First-principles data

1. La2ZrPt3Si4 (P-4m2): r2SCAN main component V_zz of the EFG tensor at La 4.40 ×10²¹ V/m², La quadrupolar asymmetry parameter η_Q 0.60, magnitude of the La quadrupole coupling constant 21.9 MHz, highest La NQR frequency 4.52 MHz, main component V_zz of the EFG tensor at Zr 1.82 ×10²¹ V/m², Zr quadrupolar asymmetry parameter η_Q 0.00
2. MgZnHfO4 (Imma): r2SCAN slope of E_g versus pressure 26.8 meV/GPa, calculated ∂E_g/∂(ln V) -4.14 eV, calculated dE_g^dir/d ln V -4.14 eV, bulk modulus −V(∂P/∂V) 154 GPa
3. CsK2Pt3P2 (R-3m): r2SCAN+rVV10 ΔH_f -0.61 eV per atom
4. Eu(H2PO4)2·H2O (P-1): r2SCAN+rVV10 shifted to the HSE06 gap n (λ = 589 nm, E at 33° to b) 1.52, refractive index (589 nm, 45° from c) 1.54, n(589 nm) at 40° from the a axis 1.56
5. ScPt2 (C2/m): r2SCAN (remark: metallic, and in good metals electrons carry most of the heat) bulk/shear modulus ratio 2.44, longitudinal wave velocity 4.41 km s⁻¹, shear sound velocity 2.27 km s⁻¹, average acoustic velocity 2.54 km s⁻¹, T_D 298 K, minimal lattice thermal conductivity (k_min) 0.77 W/m·K
6. PdPt2Al2 (P4/mbm): r2SCAN calculated band gap in the presence of spin-orbit coupling 0.00 eV
7. Mg3CrI8 (C2/m): r2SCAN+U+rVV10 energy above the convex hull 10 meV per atom, ρ 4.64 g/cm^3, formation enthalpy with spin-orbit coupling -1.031 eV per atom
8. YAu2GaAl (P4/nmm): r2SCAN occupation n_4d per Y atom 2.0, occupied Y 4d band center relative to the Fermi level -2.34 eV, occupation n_5d per Au atom 9.5, occupied Au 5d band center relative to the Fermi level -5.56 eV, occupation n_4s per Ga atom 1.2, occupied Ga 4s band center relative to the Fermi level -6.87 eV
9. Ag2ZnBr4 (I-42m): r2SCAN+rVV10 C11 19.8 GPa, C12 13.1 GPa, C13 19.4 GPa, C33 26.9 GPa, C44 4.0 GPa, C66 2.5 GPa
10. Ti8NbBi2 (C2/m): r2SCAN avg. Bader charge (Ti) 0.44 e, avg. Bader charge (Nb) -0.72 e, avg. Bader charge (Bi) -1.39 e
11. RaCeAgSe3 (Cmcm): r2SCAN+rVV10 net magnetization 0.00 μ_B/atom
12. Na2TaVSe4 (P-6m2): r2SCAN volume 20.2 Å³ per atom